First-principles data

crystal  space group  method  remark  mixing enthalpy (reference states: Pd and Cu, both in space group Fm-3m) [meV/atom]
L10 CuPd  P4/mmm  MEAM (force field)  doubtful: the cell and its end members may not have kept one structure  -162.0